Computed values

1T-TaSe2 (space group P-3m1) / rVV10 / density of states within about 0.4 eV of the Fermi level 0.520 states/eV per atom
MgZn3Zr4Rh4 (space group I4mm) / LDA / density of states within about 0.4 eV of the Fermi level 0.641 states/eV per atom
In3NiSr (space group Fmm2) / HSE06 (remark: doubtful) / density of states within about 0.4 eV of the Fermi level 0.411 states/eV per atom
PdSi2 (space group Fm-3m) / LDA / density of states within about 0.4 eV of the Fermi level 0.297 states/eV per atom